DFT results

Within r²SCAN with HSE06 band edges, Pb_Ti in pre-perovskite PbTiO3 (space group I4/m) (remark: further charges may be stable) is found to have an E_ZPL (hole capture, initial charge -2) of 2.10 eV, a dFC (hole capture, initial charge state -2) of 0.88 eV, a ⟨ħω⟩ (h⁺ capture, initial q = -2) of 51 meV, a lower bound on the Huang–Rhys factor S for hole capture in charge state -2 of 17.4, a ΔEb (classical, nonradiative hole capture, q = -2) of 0.42 eV and a vertical emission energy for radiative hole capture by the -2 state of 1.22 eV.
Within r²SCAN+rVV10 with HSE06 band edges, Ge on P's site in Sr3P4 (space group Fdd2) (site 16b at 0.08 0.5 1.0) is found to have an E_ZPL (hole capture, initial charge -1) of 0.79 eV, a dFC (hole capture, initial charge state -1) of 0.24 eV, a ⟨ħω⟩ (h⁺ capture, initial q = -1) of 27 meV, a lower bound on the Huang–Rhys factor S for hole capture in charge state -1 of 9.1, a ΔEb (classical, nonradiative hole capture, q = -1) of 0.30 eV and a vertical emission energy for radiative hole capture by the -1 state of 0.54 eV.
Ce_La in La3AgSiS7 (space group P6_3) was studied in r²SCAN with HSE06 band edges, where its ZPL (e⁻ capture at q = +1) equals 2.00 eV, its reorganisation energy λ for electron capture by a centre of charge +1 equals 0.35 eV, its mean phonon energy ħω for electron capture at q = +1 equals 30 meV, its lower bound on the electron–phonon coupling strength (Huang–Rhys S) for electron capture at defect charge +1 equals 11.6, its classical barrier for nonradiative electron capture in the +1 charge state equals 1.94 eV and its photoluminescence peak energy for radiative recombination of a conduction-band electron with the defect in charge state +1 equals 1.65 eV.
V_La in Ba2LaAg5S6 (space group C2/m) was studied in r²SCAN with HSE06 band edges (remark: further charges may be stable), where its ZPL (e⁻ capture at q = +1) equals 1.39 eV, its reorganisation energy λ for electron capture by a centre of charge +1 equals 1.13 eV, its mean phonon energy ħω for electron capture at q = +1 equals 19 meV, its lower bound on the electron–phonon coupling strength (Huang–Rhys S) for electron capture at defect charge +1 equals 58.7 and its classical barrier for nonradiative electron capture in the +1 charge state equals 0.02 eV.